Crystal; Symmetry; System; Functional; Remark; Result
orthorhombic PdRh5Y6; Cmmm, orthorhombic; (010) surface, 21.5 Å film; HISS; doubtful: it includes the strain energy of another functional's geometry; surface energy per unit area 1.36 J/m^2
trigonal TaZrS2Te2; P3m1, trigonal; vanadium dopant on a tantalum site, 1 in 4; r²SCAN+rVV10; -; energy of substitution -0.66 eV
cubic STO; Pm-3m, cubic; neutral titanium-on-strontium antisite, 40-atom cell; r²SCAN+D3(BJ)-ATM; doubtful: the cell's symmetry or starting geometry may have kept it from a lower structure; "total spin moment per cell 2 μ_B; maximum spin magnetic moment on a single atom 1.668 μ_B"
orthorhombic MoWGe2Si2; Amm2, orthorhombic; -; MS2; -; density of states N(E) averaged over approximately EF ± 0.4 eV 0.162 states/eV per atom
CaZn; Cmcm; -; WC; -; density of states N(E) averaged over approximately EF ± 0.4 eV 0.767 states/eV per atom
trigonal Cu2Ag; P3112, trigonal; -; mBEEF; -; calculated energy band gap 0.00 eV
tetragonal SnGaMg4; P4/mmm, tetragonal; (101) surface, 11.4 Å film; r2SCAN; doubtful; density of states N(E) averaged over approximately EF ± 0.2 eV 0.472 states/eV per atom
orthorhombic GaY3O; Cmcm, orthorhombic; -; r2SCAN; -; E_form -1.60 eV per atom
monoclinic AuZr2C; P21/m, monoclinic; neutral vacancy on the carbon sublattice, 32-atom cell; PBEsol; -; density of states N(E) averaged over approximately EF ± 0.4 eV 0.618 states/eV per atom
In2PBi; I-42d; Sb substituting for Bi, 1 in 8; HSE06; doubtful: it includes the strain energy of another functional's geometry; energy of substitution -0.35 eV
monoclinic PdHf2Si2; C2/m, monoclinic; -; PET-OMat-S (machine-learned potential); -; E_form -0.86 eV per atom
Ni2In2Bi; P3m1; -; PBEsol; -; cell volume per atom 18.9 Å^3/atom